Calculated properties

underdense amorphous InGaZnO$_4$ of density 5.24 g/cm³, O atom (neighbours Ga at 1.87 Å (which has 5 O), Zn at 1.96 Å (4 O), In at 2.10 Å (5 O)), quenched structure 4, no defects, broadening of 1 eV, energy axis shifted so the ZnO peak matches experiment by r2SCAN with a full core hole (remark: such values missed their lab check; a learned potential made the glass) -> O K-edge absorption onset at a cross section of 0.25 Mb 531.70 eV, E$_{centroid}$ (O K-edge XAS, 528–548 eV) 538.61 eV, E$_{peak}$ (O K-edge XAS, peak 1 of 3) 534.4 eV, position of the 2nd of 3 oxygen K-edge absorption peaks 538.7 eV, energy of the 3rd of 3 absorption maxima at the oxygen K edge 542.9 eV